Computed values

Q: What does r²SCAN give for the (101) face of LaCoGe3 (#107) (spin-unpolarized)?
A: The surface energy is 1.2 J m-2.

Task: estimate the r²SCAN result for the (11-1) face of KCdAlP2 (#10).
Answer: surface energy 0.4 J m-2

Q: What does r2SCAN+rVV10 give for the (110) surface of CuBe2GaTe4 (I-4) (remark: may be polar)?
A: The surface energy is 0.6 J m-2.

Q: What does r²SCAN give for the (210) face of MgNi2Ga (#225) (spin-unpolarized)?
A: The surface energy is 1.6 J m-2.